Formula	Space group	Case	Method	Result
LiScIrSb	F-43m	(110) surface, 11.3 Å film	r2SCAN	average nearest-neighbor distance ⟨d_NN⟩ 2.675 angstrom; film thickness (nucleus to nucleus) 12.09 angstrom; min. internuclear distance 2.541 angstrom
chalcopyrite CuBSe2(110)	-	thickness t = 3.7 Å	HISS	calculated min. direct gap 3.437 eV